First-principles data

## W in place of one Sc atom 2.6 Å below the Al/Sc-terminated Al3Sc(111) surface
RPBE on rescaled rev-vdW-DF2 geometries results
remark: the same calculation in rev-vdW-DF2 missed its lab check on pure metals
energy to replace one scandium atom with tungsten using the elemental solids as reservoirs: 1.51 eV
energy change on moving the impurity to this site from an equivalent site 4.9 Å below the surface: -0.41 eV

## Cu_Ir substitutional defect in the outermost plane of the stepped Ir(211) facet
rev-vdW-DF2 results
remark: this method missed its lab check on pure metals
energy to replace one iridium atom with copper using the elemental solids as reservoirs: -0.50 eV
energy change on moving the impurity to this site from an equivalent site 4.6 Å below the surface: -1.09 eV

## Nb_Si in CoSi2(111) (Si-terminated, top-plane site), off-site relaxation of Nb
r2SCAN+rVV10 on rescaled rev-vdW-DF2 geometries results
remark: the same calculation in rev-vdW-DF2 missed its lab check on pure metals; the thin clean slab is slightly more stable with its upper planes slid
energy to replace one silicon atom with niobium using the elemental solids as reservoirs: 0.93 eV
energy change on moving the impurity to this site from an equivalent site 6.1 Å below the surface: 0.31 eV

## Ga substituting for one Al atom at a depth of 2.4 Å in Al(111)
r2SCAN+rVV10 on rescaled rev-vdW-DF2 geometries results
remark: the same calculation in rev-vdW-DF2 missed its lab check on pure metals
ΔE_sub (Ga from GaH3(g) − 3/2 H2(g), Al to Al(s)): -1.39 eV
energy change on moving the impurity to this site from an equivalent site 4.7 Å below the surface: -0.02 eV

## C in place of one Al atom 5.5 Å below the Al-terminated γ-TiAl(110) surface, indices of the four-atom cell, C relaxes off the site
RPBE on rescaled rev-vdW-DF2 geometries results
remark: the same calculation in rev-vdW-DF2 missed its lab check on pure metals
E_sub (C from CH4(g) − 2 H2(g), Al to Al(s)): 3.38 eV

## single Mo-for-Ti substitution 1.3 Å under the terminating Al plane of Al3Ti(110)
rev-vdW-DF2 results
remark: this method missed its lab check on pure metals
energy to replace one titanium atom with molybdenum using the elemental solids as reservoirs: 0.12 eV
energy change on moving the impurity to this site from an equivalent site 4.0 Å below the surface: -0.04 eV

## O in place of one Ni atom in the top plane of the ferromagnetic Ni(100) surface, off-site relaxation of O
BEEF-vdW on rescaled rev-vdW-DF2 geometries results
remark: the same calculation in rev-vdW-DF2 missed its lab check on pure metals
substitutional defect formation energy E_f (μ_O from gas-phase H2O minus H2, μ_Ni from the ferromagnetic elemental solid): 0.30 eV
energy change on moving the impurity to this site from an equivalent site 5.2 Å below the surface: -2.73 eV

## Cu-substituted Rh(100) (one host atom replaced in the top layer)
BEEF-vdW on rescaled rev-vdW-DF2 geometries results
remark: the same calculation in rev-vdW-DF2 missed its lab check on pure metals
energy to replace one rhodium atom with copper using the elemental solids as reservoirs: -0.16 eV
energy change on moving the impurity to this site from an equivalent site 3.7 Å below the surface: -0.52 eV

## O substituting for one Ti atom at a depth of 1.0 Å in Si-terminated C54 TiSi2(111), lattice parameters a < b < c, O moves off the lattice site on relaxation
rev-vdW-DF2 results
remark: this method missed its lab check on pure metals; the clean surface is partly reconstructed
formation energy of substitutional O on the Ti site relative to H2O(g) − H2(g) and Ti(s): 1.16 eV
energy change on moving the impurity to this site from an equivalent site 4.7 Å below the surface: -2.21 eV

## oxygen incorporated at one Si lattice site 1.9 Å beneath the TaSi2(10-12) surface (Si-terminated), off-site relaxation of O
BEEF-vdW on rescaled rev-vdW-DF2 geometries results
remark: the same calculation in rev-vdW-DF2 missed its lab check on pure metals
formation energy of substitutional O on the Si site relative to H2O(g) − H2(g) and Si(s): 1.58 eV
energy change on moving the impurity to this site from an equivalent site 4.2 Å below the surface: -1.30 eV

## gallium incorporated at one Si lattice site 1.4 Å beneath the NiSi2(111) surface (Si-terminated)
BEEF-vdW on rescaled rev-vdW-DF2 geometries results
remark: the same calculation in rev-vdW-DF2 missed its lab check on pure metals
ΔE_sub (Ga from GaH3(g) − 3/2 H2(g), Si to Si(s)): -1.30 eV
energy change on moving the impurity to this site from an equivalent site 4.6 Å below the surface: 0.26 eV

## Ta-substituted Ru(10-10) (one host atom replaced in the top layer)
rev-vdW-DF2 results
remark: this method missed its lab check on pure metals
energy to replace one ruthenium atom with tantalum using the elemental solids as reservoirs: -1.06 eV
energy change on moving the impurity to this site from an equivalent site 4.6 Å below the surface: -0.31 eV

## ruthenium incorporated at one Si lattice site 1.9 Å beneath the NbSi2(10-12) surface (Si-terminated)
r2SCAN+rVV10 on rescaled rev-vdW-DF2 geometries results
remark: the same calculation in rev-vdW-DF2 missed its lab check on pure metals
energy to replace one silicon atom with ruthenium using the elemental solids as reservoirs: 1.40 eV
energy change on moving the impurity to this site from an equivalent site 4.1 Å below the surface: -0.56 eV

## Ga_Al defect 4.2 Å beneath the Al/Ni-terminated (110) surface of NiAl
RPBE on rescaled rev-vdW-DF2 geometries results
remark: the same calculation in rev-vdW-DF2 missed its lab check on pure metals
ΔE_sub (Ga from GaH3(g) − 3/2 H2(g), Al to Al(s)): -0.57 eV

## B substituting for one Mo atom at a depth of 4.6 Å in Mo(100)
BEEF-vdW on rescaled rev-vdW-DF2 geometries results
remark: the same calculation in rev-vdW-DF2 missed its lab check on pure metals
ΔE_sub (B from BH3(g) − 3/2 H2(g), Mo to Mo(s)): 1.45 eV

## substitutional Mo at a lattice site 4.0 Å below the ferromagnetic Co(0001) surface
rev-vdW-DF2 results
remark: this method missed its lab check on pure metals
Mo-on-Co substitutional formation energy E_form with chemical potentials from the elemental solids (Co ferromagnetic): 0.60 eV